[SevenNet-0 (machine-learned potential)] Ir2Pt2GeSi3 (space group Pm): mean atomic volume = 15.6 A^3/atom
[GGA-PBE] tetragonal Cu1 In1 P4 Sn2 (space group I4̄, no. 82), -1.2% uniaxial strain along [001]: mean atomic volume = 24.3 A^3/atom